rhombohedral barium lanthanum telluride BaLaTe₂ (R3̄m), +2% biaxial strain in the (0001) plane / HSE (remark: without LO-TO splitting) / highest optical phonon frequency at Γ: 132 cm-1
orthorhombic AlB₃P₂Sb₂ (Cmm2), at 3 GPa / GGA-PBEsol (remark: without LO-TO splitting) / highest optical phonon frequency at Γ: 638 cm-1